tetragonal H4NBr, +1.5% uniaxial deformation along [100]
functional: PET-OMAD-S+D3(BJ) (machine-learned potential)
lowest optical phonon at the zone centre (negative if imaginary): 65.97 cm⁻¹

ZrV5O3 (space group P31m)
functional: PET-OMat-S (machine-learned potential)
lowest optical phonon at the zone centre (negative if imaginary): -31.79 cm⁻¹

LuTeCl (space group P4/nmm, tetragonal)
functional: DFT-r2SCAN
lowest optical phonon at the zone centre (negative if imaginary): 58.11 cm⁻¹

Be3HgTe4 (space group P-43m, cubic), biaxially strained by -1.5% in the (110) plane
functional: DFT-r2SCAN
lowest optical phonon at the zone centre (negative if imaginary): 51.29 cm⁻¹

MgHfIrTl (space group F-43m, cubic)
functional: PBEsol+D3(BJ)-ATM
lowest optical phonon at the zone centre (negative if imaginary): 128.6 cm⁻¹
birefringence (extraordinary less ordinary index): 0.000

Re3Si4 (space group I4/mmm), at 16 GPa
functional: DFT-r2SCAN
lowest optical phonon at the zone centre (negative if imaginary): 80.87 cm⁻¹

LiSb3O4Cl2 (space group Amm2, orthorhombic), +3% biaxial strain in (100), no Poisson relaxation
functional: DFT-PBEsol
lowest optical phonon at the zone centre (negative if imaginary): 61.77 cm⁻¹

Al3InAs4 (space group P-43m), at 6 GPa
functional: DFT-r2SCAN
lowest optical phonon at the zone centre (negative if imaginary): 65.34 cm⁻¹
mean electronic relative permittivity: 8.663
long-wavelength refractive index (mean over directions): 2.943
birefringence (extraordinary less ordinary index): 0.000

Y3Zn2Al (space group P4/mmm, tetragonal)
functional: DFT-r2SCAN
lowest optical phonon at the zone centre (negative if imaginary): 90.10 cm⁻¹

RhBr3 (rhodium(III) bromide) (space group C2/m, monoclinic)
functional: r2SCAN+rVV10
lowest optical phonon at the zone centre (negative if imaginary): 77.97 cm⁻¹

LaRu2GeP (space group I4mm, tetragonal), biaxially strained by +2% in the (001) plane
functional: DFT-r2SCAN
lowest optical phonon at the zone centre (negative if imaginary): 105.6 cm⁻¹

Sc2C (discandium carbide) (space group P-3m1, trigonal)
functional: rVV10
lowest optical phonon at the zone centre (negative if imaginary): 196.2 cm⁻¹